{"compound": "Sc3MgAg", "space_group": "Cmcm", "method": "DFT-r2SCAN", "formation energy [eV atom⁻¹]": -0.1}
{"compound": "RaCaFe4O8", "space_group": "P-31m", "method": "r²SCAN+U", "formation energy [eV atom⁻¹]": -2.2}